Calculated properties

formula	system	method	remark	principal ¹³C hyperfine value (smallest in size) [MHz]	principal ¹³C hyperfine value (middle in size) [MHz]	principal ¹³C hyperfine value (largest in size) [MHz]	core-polarization part of the isotropic ¹³C hyperfine coupling [MHz]
cubic diamond (carbon)	Os_{C} center, charge -1, spin 1/2, about C3v symmetry, nucleus: C with 3 C at 1.50 Å and 1 Os at 1.82 Å, 1.82 Å from the atom with the most spin	HSE06 hybrid DFT	-	48.2	48.2	114	-23.5
4H-silicon carbide	Pt_{i} center, 4H polytype, charge +1, spin 1/2, about C1 symmetry, nucleus: C with 4 Si at 1.88 to 1.90 Å, 2.99 Å from the atom with the most spin	HSE06 hybrid DFT	-	18.2	18.2	28.8	-3.30
wurtzite aluminum nitride	(Hf_{Al} + C_{N}) complex, charge -1, spin 1/2, about Cs symmetry, nucleus: C with 3 Al at 1.90 to 1.91 Å and 1 Hf at 2.05 Å, part of the defect, 2.05 Å from the atom with the most spin	HSE06 hybrid DFT	rough, as it's sensitive to the k-mesh	4.71	5.82	8.29	0.07